Crystal & Space group & Case & Functional & Lowest optical phonon at the zone centre (negative if imaginary) [cm⁻¹] \\
\hline
Ba1 N2 Ti1 & P4/nmm, #129 & - & GAM & 79.98 \\
NiAgIn$_{4}$ & P4/mmm & at 1.5 GPa & PET-OMat-S (machine-learned potential) & 74.86 \\